| Crystal | Symmetry | System | Theory | Remark | Result | experiment |
|---|---|---|---|---|---|---|
| tetragonal MoRu<sub>4</sub>Nb<sub>3</sub> | #123 | - | optB88-vdW | - | average DOS within approximately ±0.2 eV of the Fermi level 1.393 states/eV per atom | - |
| tetragonal Zr<sub>2</sub>YN<sub>3</sub> | #139 | (001) plane strained biaxially by -0.5% | HSE06 | - | average DOS within approximately ±0.2 eV of the Fermi level 0.195 states/eV per atom; strain energy 1.077 meV per atom; average in-plane stress (σ<sub>xx</sub> + σ<sub>yy</sub>)/2 (tensile > 0) -2.835 GPa | - |
| full-Heusler Co<sub>2</sub>MnGe | - | at a pressure of 10 GPa | HSE06 | - | average DOS within approximately ±0.2 eV of the Fermi level 0.286 states/eV per atom; spin polarization ratio near the Fermi energy 16.71 %; max. atomic spin moment m<sub>s</sub> 3.536 μB | Co2MnGe (L21, Fm-3m) at ambient pressure: ordered moment 3.6 μB (for Mn) |
| rhombohedral Zn<sub>3</sub>Sr | #166 | - | WC | - | average DOS within approximately ±0.2 eV of the Fermi level 0.492 states/eV per atom; average Fermi velocity 6.680 10⁵ m/s | - |
| Pd7In | Fm-3m | - | revTPSS | doubtful | average DOS within approximately ±0.2 eV of the Fermi level 1.349 states/eV per atom | - |
| YCoF6 | R-3 | on the lattice of InCoF6 | LDA | - | average DOS within approximately ±0.2 eV of the Fermi level 0.963 states/eV per atom; spin polarization ratio near the Fermi energy -99.82 %; max. atomic spin moment m<sub>s</sub> 3.090 μB | - |
| orthorhombic TiLaC | #59 | using the LaScC cell parameters | PBEsol | - | average DOS within approximately ±0.2 eV of the Fermi level 1.063 states/eV per atom; ρ<sub>0λ</sub> averaged over transport directions 15.97 10⁻¹⁶ Ω m² | - |
| orthorhombic CoSi | #62 | ε_[010] = +1%, uniaxial | OFR2 | - | average DOS within approximately ±0.2 eV of the Fermi level 0.549 states/eV per atom; strain energy 0.468 meV per atom; uniaxial stress σ (positive in tension) 1.405 GPa | - |